First-principles data

Within HISS, a (11-20)-oriented PdNiF6 surface [#148] (12.3 Å thick) is found to have a largest spin moment on one atom of 1.815 μB.